DFT results

We ran MVS on YRu2GeSi [I4mm] and found that its density of electronic states g(E) within roughly 0.2 eV on either side of the Fermi level is 0.497 states/eV per atom.
We ran PBEsol on TaNb4N5 [R-3m] (at 3 GPa) and found that its density of electronic states g(E) within roughly 0.2 eV on either side of the Fermi level is 0.453 states/eV per atom.
We ran HSE06 on Nb1 Pt1 Ta1 [No. 69] (constrained to the TaNbNi lattice) and found that its density of electronic states g(E) within roughly 0.2 eV on either side of the Fermi level is 0.595 states/eV per atom.
We ran PBEsol+SOC on Hf3FeRh2 [P4/mmm] (-1.2% biaxial strain in the (001) plane) and found that its density of electronic states g(E) within roughly 0.2 eV on either side of the Fermi level is 0.835 states/eV per atom, its maximum local spin moment is 0.935 μB and its largest magnitude of the atomic orbital moment μ$_{L}$ is 0.030 μB.
We ran LDA on Pt1 S4 W1 [No. 166] and found that its density of electronic states g(E) within roughly 0.2 eV on either side of the Fermi level is 0.206 states/eV per atom.
When Cd1 I4 Nb1 [No. 12] (shear strain of +1.5% between the [001] and [010] directions) is calculated with LDA, the density of electronic states g(E) within roughly 0.2 eV on either side of the Fermi level is 0.671 states/eV per atom, the strain energy is 0.454 meV atom⁻¹ and the σ$_{shear}$ is 0.314 GPa.
We ran vdW-DF3-opt1 on S2 Se4 Ti1 Zr2 [No. 156] (+1% biaxial strain parallel to (0001)) and found that its density of electronic states g(E) within roughly 0.2 eV on either side of the Fermi level is 0.143 states/eV per atom.
When PbSiGe2 [Amm2] (-0.8% uniaxial strain along [100]) is calculated with OFR2, the density of electronic states g(E) within roughly 0.2 eV on either side of the Fermi level is 0.078 states/eV per atom.
When Co4 Ni5 Pt1 [No. 38] (shear strain of +5.4% between the [100] and [001] directions) is calculated with PBEsol, the density of electronic states g(E) within roughly 0.2 eV on either side of the Fermi level is 1.092 states/eV per atom, the spin polarization around the Fermi energy is -68.09 %, the maximum local spin moment is 1.753 μB, the strain energy is 15.61 meV atom⁻¹ and the σ$_{shear}$ is 8.448 GPa.
When Al1 Fe1 Os1 Ti1 [No. 216] (ε$_{biax}$ = +3.6% in the (001) plane, all other strains zero) is calculated with OFR2, the density of electronic states g(E) within roughly 0.2 eV on either side of the Fermi level is 0.792 states/eV per atom, the Fermi velocity averaged over the Fermi surface is 2.341 10⁵ m/s, the spin polarization around the Fermi energy is -78.40 %, the maximum local spin moment is 1.154 μB, the strain energy is 46.34 meV atom⁻¹ and the ⟨σ$_{∥}$⟩ (tension positive) is 15.09 GPa.
When Au1 Nb3 [No. 223] (-2.4% biaxial strain parallel to (001)) is calculated with PBEsol, the density of electronic states g(E) within roughly 0.2 eV on either side of the Fermi level is 1.374 states/eV per atom, the strain energy is 27.11 meV atom⁻¹ and the ⟨σ$_{∥}$⟩ (tension positive) is -11.01 GPa.
When Cu3 Rh2 [No. 166] is calculated with AM05, the density of electronic states g(E) within roughly 0.2 eV on either side of the Fermi level is 0.842 states/eV per atom.
When Au3 Pt4 [No. 146] (constrained to the Pt$_{4}$Cu$_{3}$ lattice) is calculated with PBEsol, the density of electronic states g(E) within roughly 0.2 eV on either side of the Fermi level is 0.786 states/eV per atom.
We ran MS-PBEl on Cr2 N3 Ti2 [No. 139] and found that its density of electronic states g(E) within roughly 0.2 eV on either side of the Fermi level is 0.586 states/eV per atom.
We ran EV93 on TcF$_{6}$ (technetium hexafluoride) [No. 162] and found that its density of electronic states g(E) within roughly 0.2 eV on either side of the Fermi level is 1.693 states/eV per atom.
When In5 N4 P1 [No. 160] (+2% [11-20] uniaxial strain, lateral dimensions fixed) is calculated with PBEsol, the density of electronic states g(E) within roughly 0.2 eV on either side of the Fermi level is 0.061 states/eV per atom, the strain energy is 3.609 meV atom⁻¹ and the axial stress under uniaxial loading (tensile positive) is 3.481 GPa.
We ran PBEsol on Mo1 Pb1 V2 [No. 40] and found that its density of electronic states g(E) within roughly 0.2 eV on either side of the Fermi level is 0.562 states/eV per atom.
When Ge1 Ir1 [No. 186] is calculated with vdW-DF-cx, the density of electronic states g(E) within roughly 0.2 eV on either side of the Fermi level is 0.536 states/eV per atom and the Fermi velocity averaged over the Fermi surface is 5.740 10⁵ m/s.
We ran r²SCAN on Cu1 Pt7 [No. 225] and found that its density of electronic states g(E) within roughly 0.2 eV on either side of the Fermi level is 1.175 states/eV per atom.
We ran r²SCAN on Ga1 Hf4 N2 Zn1 [No. 187] (uniaxial strain ε = +2% along [11-20]) and found that its density of electronic states g(E) within roughly 0.2 eV on either side of the Fermi level is 0.290 states/eV per atom, its strain energy is 4.577 meV atom⁻¹ and its axial stress under uniaxial loading (tensile positive) is 4.843 GPa.
We ran AM05 on Al1 C1 Ni2 Ru1 [No. 123] and found that its density of electronic states g(E) within roughly 0.2 eV on either side of the Fermi level is 0.499 states/eV per atom.
When Ga5 Ni1 Pd1 Sr1 [No. 44] (shear strain of +6.75% between the [100] and [001] directions) is calculated with r²SCAN, the density of electronic states g(E) within roughly 0.2 eV on either side of the Fermi level is 0.280 states/eV per atom.
We ran HSE06 on Ge1 Pb1 Pd5 [No. 123] and found that its density of electronic states g(E) within roughly 0.2 eV on either side of the Fermi level is 0.146 states/eV per atom, its VRH shear modulus G is 54.54 GPa, its aggregate Young's modulus Y (VRH) is 145.9 GPa, its elastic stiffness coefficient c$_{11}$ is 202.8 GPa, its elastic stiffness coefficient c$_{12}$ is 144.0 GPa and its elastic stiffness coefficient c$_{13}$ is 109.6 GPa.
We ran v2-sregTM on As1 Ba1 Mn1 [No. 129] (constrained to the BaMnP lattice) and found that its density of electronic states g(E) within roughly 0.2 eV on either side of the Fermi level is 0.584 states/eV per atom, its spin polarization around the Fermi energy is -28.01 % and its maximum local spin moment is 2.022 μB.
When Co2 Pd1 Pt2 [No. 12] (constrained to the Co$_{2}$PdNi$_{2}$ lattice) is calculated with PBEsol, the density of electronic states g(E) within roughly 0.2 eV on either side of the Fermi level is 1.022 states/eV per atom, the spin polarization around the Fermi energy is -26.05 % and the maximum local spin moment is 1.640 μB.
When Cu2 Si4 V1 Zr1 [No. 99] is calculated with r²SCAN, the density of electronic states g(E) within roughly 0.2 eV on either side of the Fermi level is 0.222 states/eV per atom, the VRH shear modulus G is 105.0 GPa, the aggregate Young's modulus Y (VRH) is 255.5 GPa, the elastic stiffness coefficient c$_{11}$ is 276.0 GPa, the elastic stiffness coefficient c$_{12}$ is 100.8 GPa and the elastic stiffness coefficient c$_{13}$ is 95.71 GPa.
We ran PBEsol on CaMg2Pt [Cmcm] and found that its density of electronic states g(E) within roughly 0.2 eV on either side of the Fermi level is 0.578 states/eV per atom.
When Nb1 Pt1 [No. 51] is calculated with HSE06, the density of electronic states g(E) within roughly 0.2 eV on either side of the Fermi level is 0.566 states/eV per atom and the Fermi velocity averaged over the Fermi surface is 6.162 10⁵ m/s.
When Co1 Mn1 Ni1 V1 [No. 47] is calculated with mBEEF (remark: doubtful), the density of electronic states g(E) within roughly 0.2 eV on either side of the Fermi level is 0.616 states/eV per atom, the Fermi velocity averaged over the Fermi surface is 3.430 10⁵ m/s, the spin polarization around the Fermi energy is -53.95 % and the maximum local spin moment is 2.935 μB.
When Pt3 V2 Zn1 [No. 123] (+1.6% biaxial strain parallel to (110)) is calculated with rev-vdW-DF2, the density of electronic states g(E) within roughly 0.2 eV on either side of the Fermi level is 0.618 states/eV per atom, the strain energy is 6.268 meV atom⁻¹ and the ⟨σ$_{∥}$⟩ (tension positive) is 4.441 GPa.
When MnAl (manganese aluminum) [No. 221] (ε$_{biax}$ = +1% in the (110) plane, all other strains zero) is calculated with PBEsol, the density of electronic states g(E) within roughly 0.2 eV on either side of the Fermi level is 1.051 states/eV per atom, the Fermi velocity averaged over the Fermi surface is 2.578 10⁵ m/s, the spin polarization around the Fermi energy is -80.54 %, the maximum local spin moment is 1.841 μB, the strain energy is 2.919 meV atom⁻¹ and the ⟨σ$_{∥}$⟩ (tension positive) is 3.679 GPa. Experimentally, unstrained MnAl (τ, P4/mmm) has an ordered moment of 1.94 μB (for Mn).
When CoGe$_{2}$ (cobalt digermanide) [No. 136] (ε$_{biax}$ = +3% in the (001) plane, all other strains zero) is calculated with HSEsol+SOC, the density of electronic states g(E) within roughly 0.2 eV on either side of the Fermi level is 0.309 states/eV per atom, the strain energy is 26.53 meV atom⁻¹ and the ⟨σ$_{∥}$⟩ (tension positive) is 8.403 GPa.